DFT results

Formula, Symmetry, Method, Remark, Result
BaCa2GaO4F, I4/mcm, hybrid DFT (HSE06), -, density 4.977 g/cm³; mean distance to the nearest neighbour 2.134 Å; lattice constant a 6.656 Å; lattice constant c 11.15 Å; mean distance from the Ca site to its 8 nearest neighbours 2.496 Å
CoCu7, Fm-3m, DFT (r2SCAN), not the ground state; doubtful, bulk modulus 161 GPa